* tetragonal MgMnSi (P4/nmm): DFT-LDA (remark: not the ground state; doubtful: it includes the strain energy of another functional's geometry) formation energy from the elements -0.2 eV atom⁻¹
* rhombohedral Ta2GeC (R3m): AM05 density of states N(E) averaged over approximately EF ± 0.2 eV 0.299 states/eV per atom, ⟨vF⟩ 5.805 10⁵ m/s
* tetragonal Co5Al4Sn (P4/mmm): MACE-MPA-0 (machine-learned potential) bulk modulus B 181 GPa
* MoSi2-type Cr2Al: DFT-LDA (remark: without LO-TO splitting) highest-frequency Γ mode without LO–TO splitting 408 cm^-1